{"compound": "In3Ga2P4Sb", "space_group": "R3m", "method": "N12", "arithmetic mean of the Voigt and Reuss shear moduli [GPa]": 33.16, "VRH Young's modulus [GPa]": 85.15, "elastic modulus C11 [GPa]": 116.5, "elastic modulus C12 [GPa]": 39.73, "elastic modulus C13 [GPa]": 35.39, "elastic modulus C33 [GPa]": 138.6}
{"compound": "tetragonal ordered PbSn0.5Ge0.5As2", "space_group": "I-4, tetragonal", "method": "HSE06", "remark": "doubtful: the gap is so narrow that the bands may be inverted", "CBM effective mass [mₑ]": 0.26}
{"compound": "YBiO2I2", "space_group": "P4mm", "method": "LDA (VWN)", "theoretical minimum direct band gap [eV]": 2.093}
{"compound": "trigonal Al3PBi2", "space_group": "P3m1, trigonal", "method": "PET-OMAD-S (machine-learned potential)", "elastic modulus C44 [GPa]": 21.96, "Poisson's ratio (Voigt–Reuss–Hill average)": 0.304, "longitudinal sound velocity vl (polycrystalline) [km/s]": 3.900, "polycrystalline transverse sound velocity [km/s]": 2.070, "Debye temperature from elastic constants [K]": 227.8}
{"compound": "tetragonal TaFePtPd", "space_group": "I-4m2, tetragonal", "method": "EAM (force field)", "remark": "doubtful: it relaxed to a cell whose proportions differ from the given one's by over 8%; without LO-TO splitting", "highest-frequency Γ mode without LO–TO splitting [cm-1]": 214}
{"compound": "tetragonal Co2HfSi2", "space_group": "I4/mmm, tetragonal", "method": "LDA", "volume [Å3/atom]": 12.7}
{"compound": "In4AuSbAs4", "space_group": "Imm2", "method": "r2SCAN", "average bond length from As to its 4 closest atoms [angstrom]": 2.629}
{"compound": "orthorhombic Ta2WB4", "space_group": "Immm, orthorhombic", "method": "r2SCAN", "volume [Å3/atom]": 10.1}
{"compound": "orthorhombic ordered YIn0.5Al0.5", "space_group": "Amm2, orthorhombic", "method": "PBEsol", "remark": "without LO-TO splitting", "highest-frequency Γ mode without LO–TO splitting [cm-1]": 268}
{"compound": "monoclinic Ca2HfTaN4", "space_group": "P2/m, monoclinic", "method": "MACE-MPA-0 (machine-learned potential)", "enthalpy of formation [eV atom⁻¹]": -1.49}
{"compound": "cubic Mg2Sc6CO", "space_group": "Fm-3m, cubic", "method": "HSE06", "remark": "without LO-TO splitting", "highest-frequency Γ mode without LO–TO splitting [cm-1]": 496}
{"compound": "WNbC", "space_group": "P-3m1", "method": "r2SCAN", "volume [Å3/atom]": 13.2}
{"compound": "orthorhombic MgPd5", "space_group": "Cmmm, orthorhombic", "method": "AM05", "DOS within ~0.2 eV of EF [states/eV per atom]": 1.020}
{"compound": "MoCrN", "space_group": "P4/nmm", "method": "HSE06", "volume [Å3/atom]": 10.3}
{"compound": "tetragonal Ti4NbCo5", "space_group": "P4/mmm, tetragonal", "system": "4.5 GPa", "method": "PBEsol", "volume [Å3/atom]": 12.6}
{"compound": "cubic Nb3AlC", "space_group": "Pm-3m, cubic", "method": "LDA", "frequency of the lowest Γ-point optical mode (negative values denote imaginary frequencies) [cm-1]": 167.1}